Computed values

[SCAN+rVV10] TaRh (space group P4/nmm): formation enthalpy = -0.45 eV per atom
[HSE] MgCdHg4P4 (space group C2/m) (remark: doubtful: it includes the strain energy of another functional's geometry): formation enthalpy = 0.14 eV per atom
[r²SCAN] Zr2TiMoN4 (space group P2/m): formation enthalpy = -1.55 eV per atom
[GGA-PBEsol] ZrSn5N8 (space group R-3m): formation enthalpy = -0.18 eV per atom
[DFT-LDA] Ca5Te4Se (space group C2/m) (remark: doubtful: it includes the strain energy of another functional's geometry): formation enthalpy = -1.83 eV per atom
[r²SCAN] ZrMoCrN3 (space group Imm2) (remark: doubtful: it includes the strain energy of another functional's geometry): formation enthalpy = -0.70 eV per atom
[r²SCAN+rVV10] Ba4Pt2AuZn (space group P-6m2): formation enthalpy = -0.60 eV per atom
[rSCAN] Ta2RuAl3 (space group P63/mmc) (remark: doubtful: it includes the strain energy of another functional's geometry): formation enthalpy = -0.49 eV per atom
[WC] Ga4P3F3 (space group Cm): formation enthalpy = -1.26 eV per atom
[GGA-PBEsol] GaB5P6 (space group P3m1): formation enthalpy = -0.28 eV per atom
[RPA@r²SCAN] carbon diselenide (space group P42/mnm): formation enthalpy = 0.66 eV per atom
[HSE] TaW2 (space group Fd-3m) (remark: doubtful: it includes the strain energy of another functional's geometry): formation enthalpy = 0.06 eV per atom
[DFT-LDA] BiGaTeO6 (space group P312): formation enthalpy = -1.71 eV per atom
[MACE-MPA-0 (machine-learned potential)] Sn4Te3Se (space group Pm-3m): formation enthalpy = -0.32 eV per atom
[HSE] BaSr2O3 (space group C2/c): formation enthalpy = -2.67 eV per atom
[HSE] Cs3K2AuBi2 (space group R-3m): formation enthalpy = -0.48 eV per atom
[BLYP] CuFe3PtNi (space group Pm) (remark: doubtful: it includes the strain energy of another functional's geometry): formation enthalpy = 0.03 eV per atom
[SevenNet-l3i5 (machine-learned potential)] Sr2ZnF6 (space group I4/mmm): formation enthalpy = -3.35 eV per atom
[r²SCAN] Ru3AgCu4 (space group P2/m) (remark: doubtful: it includes the strain energy of another functional's geometry): formation enthalpy = 0.34 eV per atom
[r²SCAN] YBiS (space group P4/nmm): formation enthalpy = -1.45 eV per atom
[RPA@r²SCAN] Nb3Cr (space group P4/mmm): formation enthalpy = 0.05 eV per atom
[r²SCAN+rVV10] Ti6C2O (space group P42/mnm): formation enthalpy = -1.23 eV per atom
[HSE] Mo3RhPt2 (space group P3m1): formation enthalpy = 0.05 eV per atom
[BLYP] Ta2V4FeIr (space group Pm) (remark: doubtful: it includes the strain energy of another functional's geometry): formation enthalpy = -0.22 eV per atom
[GGA-PBEsol] La2TaPt4Si3 (space group P-4m2): formation enthalpy = -1.02 eV per atom
[SevenNet-l3i5 (machine-learned potential)] Li3SbO4 (space group I4/mmm): formation enthalpy = -1.80 eV per atom
[MACE-MPA-0 (machine-learned potential)] W2Ru5Ir (space group Amm2): formation enthalpy = -0.15 eV per atom
[rev-vdW-DF2] Ge5S6 (space group R-3m): formation enthalpy = -0.35 eV per atom
[r²SCAN] YSc2Si4 (space group Immm): formation enthalpy = -0.79 eV per atom
[r²SCAN] AlYAu2 (space group Fm-3m): formation enthalpy = -0.77 eV per atom
[r²SCAN] FeCuSbAsSe6 (space group R3) (remark: doubtful: it includes the strain energy of another functional's geometry): formation enthalpy = -0.09 eV per atom
[DFT-LDA] MnCoTiSi2 (space group I-4m2): formation enthalpy = -0.52 eV per atom